DFT results

r²SCAN+U predicts that orthorhombic ZnNiGeO4 in No. 63 has an electron effective mass along [001] of 0.27 m0, an electron effective mass me* along the b direction of 0.31 m0 and an electron effective mass along a of 0.34 m0.